First-principles data

- tetragonal In (001)/orthorhombic InGaN2 (010) [wurtzite (10-10)] stack: r2SCAN+rVV10 with HSE06 band edges (remark: this method failed a lab check: a barrier's change between two metals on one substrate) electron barrier 0.0565 eV, hole barrier 1.54 eV
- orthorhombic SrSn (010)/cubic MgO (100) stack: r2SCAN+rVV10 with HSE06 band edges (remark: this method failed a lab check: a barrier's change between two metals on one substrate) electron barrier 1.84 eV, hole barrier 4.86 eV
- Fm-3m TiC(100) on I213 Hg3S2Cl2(100): r2SCAN+rVV10 with HSE06 band edges (remark: this method failed a lab check: a barrier's change between two metals on one substrate) electron barrier 1.05 eV, hole barrier 2.02 eV
- amorphous P0.8Al0.2O2.3 on a GaN substrate: r2SCAN with hybrid band edges (remark: a learned potential made the glass; this method failed a lab check: barrier for electrons) electron barrier 5.12 eV
- cubic Fe4N (110)/rhombohedral LaAlO3 (10-14) stack, coincidence cell 2: r2SCAN+rVV10 with HSE06 band edges (remark: this method failed a lab check: a barrier's change between two metals on one substrate) electron barrier 1.42 eV, hole barrier 3.82 eV
- rhombohedral PdCoO2 (01-12)/hexagonal GaN (0001)A stack: r2SCAN+rVV10 with HSE06 band edges (remark: this method failed a lab check: a barrier's change between two metals on one substrate) electron barrier 1.18 eV, hole barrier 2.02 eV
- Mo on Cd2SeTe(110): r2SCAN with HSE06 band edges (remark: this method failed a lab check: a barrier's change between two contacts on one III–V crystal; this method failed a lab check: a barrier's change between two nitrides or other such compounds on Si or Ge) electron barrier -0.400 eV, hole barrier 1.50 eV
- Fm-3m TaC(100) on R-3m CaCN2(01-12): r2SCAN+rVV10 with HSE06 band edges (remark: this method failed a lab check: a barrier's change between two metals on one substrate) electron barrier 2.21 eV, hole barrier 2.65 eV
- cubic TiN (100)/rhombohedral RbErO2 (0001) stack: r2SCAN+rVV10 with HSE06 band edges (remark: this method failed a lab check: a barrier's change between two metals on one substrate; 4f levels left out) electron barrier 4.34 eV, hole barrier 0.753 eV
- cubic Rh2P (100)/cubic BaO (100) stack, coincidence cell 2: r2SCAN+rVV10 with HSE06 band edges (remark: this method failed a lab check: a barrier's change between two metals on one substrate) electron barrier 0.841 eV, hole barrier 2.39 eV
- Be(0001) on BeO(10−10) (wurtzite structure): r2SCAN+rVV10 with HSE06 band edges electron barrier 5.50 eV
- P42/mnm IrO2(110) on P-3m1 MgCl2(0001): r2SCAN+rVV10 with HSE06 band edges (remark: this method failed a lab check: a barrier's change between two metals on one substrate) electron barrier 3.89 eV, hole barrier 3.11 eV
- tetragonal In (101)/tetragonal BaMoO4 (001) stack: r2SCAN+rVV10 with HSE06 band edges (remark: this method failed a lab check: a barrier's change between two metals on one substrate) electron barrier 0.925 eV, hole barrier 4.60 eV
- orthorhombic Cr3C (011)/cubic ZnS (110) stack: r2SCAN+rVV10 with HSE06 band edges (remark: this method failed a lab check: a barrier's change between two metals on one substrate) electron barrier 1.06 eV, hole barrier 2.34 eV
- P42/mnm MoO2(100) on Fm-3m CaS(100): r2SCAN+rVV10 with HSE06 band edges (remark: this method failed a lab check: a barrier's change between two metals on one substrate) electron barrier 2.54 eV, hole barrier 0.856 eV
- Pm-3m NbRh3(110) on P63mc AlN(11-20): r2SCAN+rVV10 with HSE06 band edges (remark: this method failed a lab check: a barrier's change between two metals on one substrate) electron barrier 3.08 eV, hole barrier 2.56 eV
- hexagonal Ti5Si3 (10-10)/cubic BaSnO3 (110) stack: r2SCAN+rVV10 with HSE06 band edges (remark: this method failed a lab check: a barrier's change between two metals on one substrate) electron barrier -0.786 eV, hole barrier 3.37 eV
- 1L WSi2N4 in contact with Cu (111): r2SCAN+rVV10 with HSE06 band edges (remark: this method failed a lab check: a barrier's change between two contacts, against spectra) electron barrier 1.26 eV, hole barrier 1.44 eV
- cubic TiN (100)/cubic Bi4Ge3O12 (110) stack: r2SCAN+rVV10 with HSE06 band edges (remark: this method failed a lab check: a barrier's change between two metals on one substrate) electron barrier 1.77 eV, hole barrier 2.81 eV
- trigonal SiTe2 (0001)/hexagonal GaS (0001) stack: r2SCAN+rVV10 with HSE06 band edges (remark: this method failed a lab check: a barrier's change between two metals on one substrate) electron barrier 1.10 eV, hole barrier 1.18 eV
- cubic Ir (111)/TiO2 (101) (P42/mnm) stack: r2SCAN+rVV10 with HSE06 band edges (remark: this method failed a lab check: a barrier's change between two metals on one substrate) electron barrier 1.04 eV, hole barrier 2.34 eV
- 1L GeS in contact with VS2: r2SCAN+rVV10 with HSE06 band edges (remark: this method failed a lab check: a barrier's change between two contacts, against spectra) electron barrier 2.09 eV, hole barrier 0.314 eV
- 1L MoSe2 in contact with NbN (100): r2SCAN+rVV10 with HSE06 band edges (remark: this method failed a lab check: a barrier's change between two contacts, against spectra) electron barrier 0.340 eV, hole barrier 1.46 eV
- NiAl on InAs(110): r2SCAN with HSE06 band edges (remark: this method failed a lab check: a barrier's change between two contacts on one III–V crystal; this method failed a lab check: a barrier's change between two nitrides or other such compounds on Si or Ge) electron barrier -0.495 eV, hole barrier 0.744 eV